Calculated properties

1. orthorhombic Mg2Li3F7 (Cmc21): r2SCAN electron effective mass 0.66 m_e
2. trigonal RbFrTeF6 (P3): r2SCAN electron mass (in the ab plane) 20 m_e, electron mass (along c) 1.4 m_e
3. monoclinic Au2MnCuO6 (C2/c): HSE06 calculated least direct gap 1.10 eV, calculated band gap with spin-orbit coupling 1.04 eV
4. monoclinic Ga3Co2Sc2 (C2/m): r2SCAN mean Bader basin volume (Sc) 11.3 Å³, mean Bader basin volume (Co) 16.8 Å³, mean Bader basin volume (Ga) 17.1 Å³